Computed values

Task: estimate the one-shot HSE06 on r²SCAN+rVV10 orbitals and geometries result for a nonpolar o-phase (Pbcn) HfO2 (010) film with 6 layers of metal ions and vacuum on both sides (Miller indices referred to a 4.9 × 5.7 × 5.2 Å cell, 1 H2O adsorbed per 25 Å² surface cell on each side) (remark: not checked against measurements; it may have no barrier to the lower form; only metastable).
Answer: relative energy ΔE taking the bulk m-phase (P21/c) and isolated H2O at 0 K as zero 236.6 meV per cation